Calculations on Cu3Au-type InLa₃ with r2SCAN+rVV10 (remark: the magnetic order is undecided) yield a magnetic moment per atom of 0.2 μ_B/atom.
With the study of doping limits (r2SCAN, against HSE06's band edges), we obtain for CuCsO (I4/mmm) an E_pin(p-type) − E_VBM of -0.73 eV and an n-type doping limit below the conduction band minimum of -0.17 eV.